r2SCAN on HSE06 geometries run on cubic Y₂O₃, V(Y)-N(O) associate, charge +1, spin 1/2, on the Y site with 6 O at a mean 2.28 Å, about C1 symmetry, nucleus: Y with 6 O at 2.16 to 2.80 Å, 3.72 Å from the atom with the most spin (remark: the isotropic part lacks core polarization) finished: isotropic HFCC of ⁸⁹Y = -1.10 MHz, Y-89 axial HFCC b (A∥ = a_iso + 2b) = -0.26 MHz